First-principles data

* ZrNbMn2 (space group I41/amd), spins alternating (001) planes: r²SCAN net spin moment 0.00 μB/atom